{"formula": "orthorhombic SrLaCu4", "sg": "Pmmm, No. 47", "case": "ion: Cu, by: vacancy, directions: 1", "xc": "a learned potential (on structures that it relaxed and DFT didn't)", "MLIP migration energy for vacancy-mediated Cu diffusion along the most favorable pathway [eV]": 0.38}